Computed values

Calculations on neutral Al_{In} (site 2 of 5) in In5Al3P7Sb [Pm, #6] (32-atom cell, chemical potentials of the pure elements) with DFT (r2SCAN) yield a ΔEf of -0.71 eV.

With PET-MAD-S 1.6 (machine-learned potential), we obtain for ScGaAl2O6 [P-3m1] a volume per atom of 9.9 Å³/atom.

With r²SCAN+SOC, we obtain for Ba2Bi2S5(110) [C2/m, #12] (9.7 Å thick layer) a calculated electronic band gap of 1.33 eV.

Calculations on CsMgTlCl6(11-20) [P312, #149] (9.9 Å thick layer) with hybrid DFT (HSE06) yield a calculated direct band gap of 3.180 eV.

Calculations on Cd_{In} (next to 4 Ga and 8 In) in In6GaBi [P4/mmm, #123] (sublattice concentration 1/24) with DFT-PBEsol yield an electronic density of states near the Fermi level (within about 0.4 eV) of 0.427 states/eV per atom.

With HSE12s, we obtain for Pb_{Al} (site 2 of 2) in ordered Ga0.75Al0.25As [R3m, #160] (sublattice concentration 1/6) (remark: doubtful: differences from other cells or methods may come from unequal k-meshes, smearings or other settings) a calculated widest band gap in the vicinity of the Fermi level of 0.797 eV, a cell spin magnetic moment of 1 Bohr magnetons and a maximum spin magnetic moment on a single atom of 0.104 Bohr magnetons. In the lab, Ga0.75Al0.25As (alloy, F-43m) shows a band gap of 1.81 eV (film, 300 K, direct, reflectivity).

With hybrid DFT (HSE06), we obtain for neutral Va_{Al} in KNaAl2Si2 [P4mm, #99] (48 atoms per supercell) a maximum spin magnetic moment on a single atom of 0.046 Bohr magnetons.

With DFT-PBEsol, we obtain for neutral Al_{Nb} (site 2 of 2) in Ti3Nb2Ru6Al [Pmm2, #25] (24-atom cell, chemical potentials of the pure elements) a ΔEf of -1.39 eV.

Calculations on Ca3FeN3(001) [Cmcm, #63] (7.4 Å thick layer) with hybrid DFT (HSE06) (remark: doubtful: it includes the strain energy of another functional's geometry) yield a specific surface energy of 0.92 J m-2.

With HSE12s, we obtain for neutral Ti_{Al} in TiIrCuAl [F-43m, #216] (32 atoms per supercell) an electronic density of states near the Fermi level (within about 0.4 eV) of 0.538 states/eV per atom.

With DFT-PBEsol, we obtain for neutral Va_{C} in Ti3HfCN3 [Amm2, #38] (32-atom cell, chemical potentials of the pure elements) a ΔEf of 1.36 eV.

Calculations on Sc6Ag5Sn [Immm, #71] with DFT (r2SCAN) yield a formation energy per atom of -0.37 eV per atom.

Calculations on neutral Va_{Pd} in La2Pd6Zn [P-3m1, #164] (27 atoms per supercell) with DFT (r2SCAN) yield an electronic density of states near the Fermi level (within about 0.4 eV) of 0.253 states/eV per atom.

Calculations on Bi substituting for Zn (site 1 of 2) in MgCdZn2Se4 [P3m1] (1 in 8) with DFT (LDA) (remark: doubtful: the moment doesn't fit the electron count, so bands are partly filled on this k-mesh) yield a cell spin magnetic moment of 0.667 Bohr magnetons and a maximum spin magnetic moment on a single atom of 0.185 Bohr magnetons.

With DFT (r2SCAN), we obtain for P_{S} in CuAu-type copper indium sulfide (sublattice concentration 1/16) a calculated widest band gap in the vicinity of the Fermi level of 0.362 eV and a calculated gap between the highest occupied and lowest unoccupied levels of 0.000 eV. Experimentally, undoped CuInS2 (I-42d) has a band gap of 1.55 eV (bulk).

Calculations on RuCo5Al6(010) [Cmmm, #65] (6.0 Å thick layer) with DFT (r2SCAN) yield a specific surface energy of 2.62 J m-2.

With DFT (r2SCAN), we obtain for P_{Se} (site 4 of 4) in VMo2NbSe8 [P-6m2, #187] (sublattice concentration 1/24) (remark: doubtful: it includes the strain energy of another functional's geometry) an energy of substitution of 1.43 eV.

Calculations on neutral H_{i} in PbP2O6 [P21/c, #14] (72-atom cell, chemical potentials of the pure elements) with DFT-PBEsol yield a ΔEf of 2.30 eV.

With hybrid DFT (HSE06), we obtain for the (010) surface of CsCNSe [Pnma] (9.5 Å film) a calculated electronic band gap of 4.66 eV.

Calculations on Nb2In5(100) [P4/mbm, #127] (10.0 Å thick layer) with OFR2 yield an electron work function of 4.11 eV.

Calculations on neutral Hf_{Rh} (site 2 of 3) in La2HfRh4Ge3 [P-4m2, #115] (30-atom cell, chemical potentials of the pure elements) with DFT-PBEsol yield a ΔEf of 1.52 eV.

With hybrid DFT (HSE06), we obtain for SrCaBi6 [P4/mmm] (remark: doubtful) an electronic density of states near the Fermi level (within about 0.4 eV) of 0.476 states/eV per atom.

Calculations on NiAs-type SnCu with HSEsol yield an electronic density of states near the Fermi level (within about 0.4 eV) of 0.272 states/eV per atom.

With DFT (LDA), we obtain for ScCuOS(101) [P4/nmm, #129] (6.6 Å thick layer) a valence band maximum below the vacuum level of 4.54 eV.